Simulation summary

We ran PBEsol on Rb2In2Se3S (space group No. 6) and found that its energy of mixing from RbInS2 and RbInSe2 in the R-3m structure is 6.507 meV/atom.